* hydroxylated α-quartz SiO₂(0001) (9.7 geminal OH/nm²), Si atom (in Cl5Si2; bonded to 3 Cl and Si) of the adsorbed product of the step O-H* + Si2Cl6 → O-Si(SiCl3)Cl2* + HCl (SiCl3 = trichlorosilyl), surface coverage 0.70 nm⁻²: PBEsol ΔSCF on r2SCAN+rVV10 geometries (remark: its lab check passed, but had no case like this; the product may have lower forms) BE(Si 2p3/2) relative to E_vac of the surface prior to adsorption (single-line experimental calibration) 108.46 eV, Si 2p3/2 binding energy shift relative to the substrate peak 0.02 eV
* bare Si(111), with adatoms and rest atoms (2×2), surface Si atom (bonded to 3 Si, and to Zr of the adsorbate; 1.1 Å below the adsorbate-free surface's top heavy atom) beside reacted ZrCl4 (split into Cl3Zr (on Si) and Cl (on Si)), coverage 0.65 per nm²: PBEsol ΔSCF on r2SCAN+rVV10 geometries (remark: its lab check passed, but had no case like this; the real surface's full reconstruction is left out; other products may be lower) BE(Si 2p3/2) relative to E_vac of the surface prior to adsorption (single-line experimental calibration) 104.08 eV, Si 2p3/2 binding energy shift relative to the substrate peak -0.15 eV
* Cl/Si₀.₅Ge₀.₅(100)-(2×1) with two Cl per dimer, one on each atom, surface Si atom (bonded to Cl, 2 Si and Ge; 3.4 Å below the adsorbate-free surface's top heavy atom) beside intact adsorbed RuO4, surface coverage 0.82 nm⁻²: r2SCAN ΔSCF on r2SCAN+rVV10 geometries (remark: its lab check passed, but had no case like this; one random arrangement of the alloy; at best metastable, as a reacted form is lower; a bond of the surface opens) BE(Si 2p3/2) relative to E_vac of the surface prior to adsorption (single-line experimental calibration) 106.09 eV, Si 2p3/2 binding energy shift relative to the substrate peak 0.78 eV, initial-state Si 2p3/2 chemical shift referenced to the substrate signal 0.60 eV, final-state contribution to the Si 2p3/2 core-level shift relative to the substrate peak 0.18 eV